DFT results

With r2SCAN, we obtain for neutral V$_{Pt}$ in ZnNiPtHf [F$\bar{4}$3m] (32-atom cell) an average outward displacement of the defect's nearest neighbors of -0.094 Å and a largest displacement magnitude among host-lattice atoms of 0.159 Å.

With r2SCAN, we obtain for neutral V$_{Zn}$ (next to 4 Sc, 3 Zn and 4 Zr) in Zn$_2$Zr$_3$Sc$_2$ [R3m] (28-atom cell) an average outward displacement of the defect's nearest neighbors of -0.045 Å and a largest displacement magnitude among host-lattice atoms of 0.123 Å.

Calculations on neutral V$_{W}$ (next to 6 Al, 4 Pt and 2 W) in AlPtW [I$\bar{4}$m2] (24-atom cell) with r2SCAN yield an average outward displacement of the defect's nearest neighbors of -0.043 Å and a largest displacement magnitude among host-lattice atoms of 0.405 Å.

With r2SCAN, we obtain for neutral Vac$_{Ti}$ (next to 8 Si, 2 Ti and 2 V) in V$_2$Ti$_3$ZrSi$_6$ [Pm] (24-atom cell) an average outward displacement of the defect's nearest neighbors of -0.050 Å and a largest displacement magnitude among host-lattice atoms of 0.171 Å.

Calculations on neutral Pb$_{Tl}$ in HfPbTl$_2$Se$_4$ [C2/c] (32-atom cell) with r2SCAN yield an average outward displacement of the defect's nearest neighbors of -0.021 Å and a largest displacement magnitude among host-lattice atoms of 0.127 Å.

Calculations on neutral V$_{Ba}$ in ZnMg$_{11}$Ba [C2/m] (52-atom cell) with r2SCAN yield an average outward displacement of the defect's nearest neighbors of -0.014 Å and a largest displacement magnitude among host-lattice atoms of 0.091 Å.

Calculations on neutral V$_{P}$ (next to 1 Al, 2 Ga and 1 P) in AlGaP$_2$ [P2$_1$/m] (32-atom cell) with r2SCAN yield an average outward displacement of the defect's nearest neighbors of -0.146 Å and a largest displacement magnitude among host-lattice atoms of 0.348 Å.

With r2SCAN, we obtain for neutral V$_{Ga}$ (8-fold site) in Ga$_4$PdSc$_5$ [P4/mmm] (40-atom cell) an average outward displacement of the defect's nearest neighbors of -0.063 Å and a largest displacement magnitude among host-lattice atoms of 0.091 Å.